Computed values

crystal & space group & case & functional & remark & result \\
\hline
beta-silicon nitride & - & Si–Si defect pair (Si_N–Si_N) & HSE & - & E_b ((Si_N-Si_N)²⁺ formed from Si_N⁺ + Si_N⁺, energy released on pairing) -0.24 eV; E_b ((Si_N-Si_N)⁰ formed from Si_N⁻ + Si_N⁺, energy released on pairing) 3.83 eV; E_b ((Si_N-Si_N)²⁻ formed from Si_N⁻ + Si_N⁻, energy released on pairing) 0.36 eV \\
monoclinic hafnium oxide & P21/c, no. 14 & S–Y defect pair (S_O–Y_Hf) & r²SCAN & S_O–Y_Hf(+7) may not be converged; S_O(+8) may not be converged; a level of S_O–Y_Hf may be missing & E_b ((S_O-Y_Hf)⁷⁺ formed from S_O⁸⁺ + Y_Hf⁻, energy released on pairing) 1.65 eV \\
HfZrO4 & Pc & Si on Hf's site next to a vacancy of Hf, an ordered alloy & PBE0 & the host may rearrange around Si_Hf–v_Hf(-1); the host may rearrange around v_Hf(-1); v_Hf can rearrange into a lower defect & E_b ((Si_Hf-v_Hf)⁻ formed from Si_Hf⁰ + v_Hf⁻, energy released on pairing) 1.07 eV \\
bixbyite indium oxide & - & Si–Sn defect pair (Si_In–Sn_In) & HSE & - & E_b ((Si_In-Sn_In)²⁺ formed from Si_In⁺ + Sn_In⁺, energy released on pairing) -0.26 eV \\